HfZr3O8 (I-42m)
functional: r²SCAN
shear modulus: 67 GPa
Young modulus: 180 GPa

PbS3 (P21/m, #11)
functional: r²SCAN+rVV10
shear modulus: 12 GPa
Young modulus: 29 GPa

Bi2MgMnO6 (P21/c, #14)
functional: r²SCAN+U
shear modulus: 72 GPa
Young modulus: 177 GPa

YAuIn2 (Cmcm)
functional: r²SCAN
shear modulus: 33 GPa
Young modulus: 88 GPa

ordered In0.25Ga0.75Se (P63mc, #186)
functional: r²SCAN+rVV10
shear modulus: 18 GPa
Young modulus: 46 GPa

Nb3Mo2Ru (Cmmm, #65)
functional: r²SCAN
shear modulus: 92 GPa
Young modulus: 244 GPa

Bi2FeGaO6 (P1)
functional: r²SCAN+U
shear modulus: 46 GPa
Young modulus: 116 GPa

Zr2CuSb3 (P-4m2)
functional: GGA-PBEsol
shear modulus: 51 GPa
Young modulus: 130 GPa